Rb2Ga2SeTe3 [C2] by PBEsol -> bulk modulus 20 GPa
Cs2LiRhCl6 [P-3m1] by r2SCAN+D3(BJ)+SOC -> energy of formation -1.81 eV per atom
Cs2RbMg3H9 [R-3m], -2% uniaxial strain along [11-20] by SG4 -> volume 15.4 Å³ per atom
Mg2PdH4 [I4/mmm] by PET-MAD-S 1.6 (machine-learned potential) -> energy of formation -0.20 eV per atom